Simulation summary

According to r2SCAN+rVV10 with HSE06 band edges, the KCl(100) [Fm-3m]/SrSe(100) [Fm-3m] heterointerface has a hole barrier from KCl into SrSe of -3.27 eV and an electron barrier from SrSe into KCl of 0.380 eV.
At the r2SCAN+rVV10 with HSE06 band edges level, the CuAlS2(101) [I-42d]/Y3TaO7(110) [C222_1] heterointerface, lattice match 2 shows a hole barrier from CuAlS2 into Y3TaO7 of 2.20 eV and an electron barrier from Y3TaO7 into CuAlS2 of 0.274 eV.
According to r2SCAN+rVV10 with HSE06 band edges, ML α-In2Se3 (octahedral In down) on a VTe2 electrode (remark: this method failed a lab check: a barrier's change between two contacts, against spectra) has a ΦBn of -0.135 eV and a ΦBp of 1.67 eV.
According to r2SCAN, ThNi2RuBe2 in Cmmm (partner: Mg(0001)) has a work of adhesion Wad on Mg(0001) (r2SCAN) of 2.12 J m⁻² and a wetting ratio with the magnesium (0001) surface calculated using the r²SCAN meta-GGA of 1.73.
According to r2SCAN+rVV10, the LaZn(110) [Pm-3m]/BP(110) [F-43m] interface (remark: this method failed a lab check: work of separation) has an interfacial work of separation of 2.39 J m⁻².
According to r2SCAN, Ti4W2O in Fd-3m has a ΔHf of -0.69 eV/atom.
According to r2SCAN+rVV10, the BN(0001) [P6_3/mmc]/BAs(110) [F-43m] interface, lattice match 3 has an interfacial work of separation of 0.294 J m⁻², a shortest interatomic distance across the interface of 3.39 Å and a dipole potential step across the interface of -0.261 eV.
At the r2SCAN+rVV10 level, the Al(110) [Fm-3m]/Si3N4(10-10) [P6_3/m] interface, lattice match 2 shows a shortest interatomic distance across the interface of 2.03 Å and a dipole potential step across the interface of -0.282 eV.
At the r2SCAN+rVV10 level, the TiW(100) [Fd-3m] [bcc (100)]/TaC(100) [Fm-3m] interface shows an interfacial work of separation of 5.15 J m⁻², a shortest interatomic distance across the interface of 2.05 Å and an interfacial contact potential of 0.294 eV.
At the r2SCAN+rVV10 with HSE06 band edges level, In(001) [I4/mmm] deposited on KAs(001) [P2_12_12_1] (remark: this method failed a lab check: a barrier's change between two metals on one substrate) shows a ΦBn of 0.996 eV and a ΦBp of 0.350 eV.
According to r2SCAN with HSE06 band edges, Au3Ta on amorphous HfO2 (remark: a learned potential made the glass; doubtful) has a ΦBp of 3.48 eV.
At the r2SCAN+rVV10 with HSE06 band edges level, P-3m1 SnS2(0001) on I41/amd TaBO4(100) shows a hole barrier from SnS2 into TaBO4 of 1.72 eV and an electron barrier from TaBO4 into SnS2 of -1.29 eV.
At the r2SCAN+rVV10 level, the 2D heterostructure SnS/GaS shows a binding energy per unit area of 14.9 meV/Å^2, a separation between the two sheets of 3.47 Å and an interlayer dipole step of 0.0536 eV.
At the an optimally tuned hybrid (PBE-based) level, In3ClF2 in R3 shows a tuned fraction of short-range exact exchange of 40.0 % and a Wannier spread Ω of the orbital used for tuning of 2.56 Å².
According to r2SCAN+rVV10, the Th(110) [Fm-3m]/AlN(11-20) [P6_3mc] interface, lattice match 3 (remark: this method failed a lab check: work of separation) has an interfacial work of separation of 2.19 J m⁻².
At the r2SCAN+rVV10 level, I-42d AgInSe2(110) on F-43m CdSe(110) shows an interfacial work of separation of 0.888 J m⁻², a shortest interatomic distance across the interface of 2.61 Å and a dipole potential step across the interface of 0.109 eV.
According to r2SCAN, Ti3InB4 in P-6m2 has a shear modulus μ of 158 GPa and a Young's modulus of 369 GPa.
According to r2SCAN+rVV10, the RbCl(100) [Fm-3m]/HfSiO4(110) [I4_1/amd] interface has an interfacial work of separation of 0.313 J m⁻², a shortest interatomic distance across the interface of 2.64 Å and a dipole potential step across the interface of -1.72 eV.
At the r2SCAN+rVV10 level, the YZn(111) [Pm-3m]/SrS(100) [Fm-3m] interface shows a shortest interatomic distance across the interface of 2.75 Å and a dipole potential step across the interface of 0.489 eV.
At the r2SCAN+rVV10 level, the WSi2(110) [I4/mmm]/SrTiO3(110) [Pm-3m] interface shows a shortest interatomic distance across the interface of 1.75 Å and a dipole potential step across the interface of 0.288 eV.
At the r2SCAN+rVV10 with HSE06 band edges level, Pd7Se4(010) [P2_12_12] deposited on CaS(100) [Fm-3m] (remark: this method failed a lab check: a barrier's change between two metals on one substrate) shows a ΦBn of 1.65 eV and a ΦBp of 1.74 eV.
At the r2SCAN level, VW4B3 in I4/mcm shows a density ρ of 14.93 g/cc, a decomposition energy ΔEd (compound minus competing phases) of -18 meV per atom, an atomisation energy per atom of 7.36 eV/atom and a total density of states (TDOS) at EF of 0.39 per eV per atom.
At the r2SCAN+rVV10 level, the W(100) [Im-3m]/BaZrO3(100) [Pm-3m] interface shows a shortest interatomic distance across the interface of 2.00 Å and a dipole potential step across the interface of 1.31 eV.
According to HSE06 with spin–orbit coupling, the junction between In0.5Al0.1875Ga0.3125As and GaSb0.9375As0.0625 grown on InP(001) has an electron barrier from In0.5Al0.1875Ga0.3125As into GaSb0.9375As0.0625 of 0.649 eV, a hole barrier from In0.5Al0.1875Ga0.3125As into GaSb0.9375As0.0625 of -0.891 eV, a calculated Eg(In0.5Al0.1875Ga0.3125As) of 0.931 eV and a calculated Eg(GaAs0.0625Sb0.9375) of 0.688 eV.